Sc3Cu5 in P4/mmm by r2SCAN meta-GGA -> calculated E_g 0.00 eV